* nickel monoaluminide [Pm-3m], one-dimensional strain normal to (100), laterally clamped: r²SCAN (remark: run without spin, though a magnetic state lies lower at the highest stress; past the first instability in r2SCAN) minimum Ni–Al distance at maximum stress among atoms that are neighbors in the unstrained crystal 3.02 Å, largest separation of initially neighbouring nickel and aluminum atoms at the highest stress reached 3.02 Å
* θ-CuAl2 (101)[010] STGB containing Ni substituted for Al, solute coverage of 1.08 nm⁻²: r²SCAN (remark: a lower structure of the clean boundary exists) nearest-neighbor Ni-Al distance (shortest) 2.37 Å, nearest-neighbor Ni-Cu distance (shortest) 2.51 Å, dilation normal to the GB plane relative to the clean GB -0.05 Å
* nickel on the Al sublattice at the Σ5 (210)[001] symmetric tilt grain boundary in L1₂-ordered Al3Sc, solute coverage of 2.68 nm⁻²: r²SCAN nearest-neighbor Ni-Al distance (shortest) 2.37 Å, dilation normal to the GB plane relative to the clean GB -0.30 Å